{"formula": "Y2NiAlSi", "sg": "Imm2", "xc": "DFT (r2SCAN)", "3p orbital population per Si atom (occupied states)": 3.1, "centroid of the occupied Si 3p PDOS (E_F = 0) [eV]": -2.98}
{"formula": "PdGe2", "sg": "Fm-3m", "xc": "DFT (r2SCAN)", "reflectance dip wavelength [nm]": 630, "reflectance at the dip minimum [%]": 58}
{"formula": "V2WRh5", "sg": "Pbam", "xc": "DFT (r2SCAN)", "V–Rh nearest-neighbor distance [Å]": 2.65, "W–Rh nearest-neighbor distance [Å]": 2.66}
{"formula": "Sr2TiO4", "sg": "P21/c", "xc": "DFT (r2SCAN)", "electron density-of-states effective mass [m_e]": 1.5, "CB effective density of states at 300 K [cm^-3]": 4.4e+19, "splitting between the lowest and second-lowest conduction bands [eV]": 0.01, "hole mass [m_e]": 5.9, "hole density-of-states effective mass [m_e]": 6.8, "effective DOS N_v (T = 300 K) [cm^-3]": 4.4e+20}
{"formula": "PtCu9Au2", "sg": "P4/mmm", "xc": "DFT (r2SCAN)", "absorptive part ε_2 of the interband dielectric function averaged from 800 to 2500 nm": 50}
{"formula": "La2PdZn3Ge4", "sg": "P-4m2", "xc": "DFT (r2SCAN)", "bare intraband plasma frequency ħω_p [eV]": 4.09, "minimum unscreened plasma energy over polarizations [eV]": 2.10, "lowest plasmon energy [eV]": 14.19, "plasmonic FOM (−Re ε/Im ε) at 633 nm": 0.11, "solar-weighted absorptance of an optically thick sample [%]": 39, "T_vis of a 10 nm film [%]": 19}
{"formula": "MgZrCl6", "sg": "P-31c", "xc": "r²SCAN+rVV10", "energy separation between the two highest valence bands [eV]": 0.04}
{"formula": "CaAu3In3", "sg": "Pmmn", "xc": "DFT (r2SCAN)", "average partial charge on calcium by Bader partitioning [e]": 1.48, "average partial charge on gold by Bader partitioning [e]": -1.01, "average partial charge on indium by Bader partitioning [e]": 0.51}